Simulation summary

At the DFT (r2SCAN) level, the (001) surface plane of monoclinic Ca1 Co1 Si2 (P21/m, no. 11) (spin-paired calculation) shows a work function of 3.27 eV.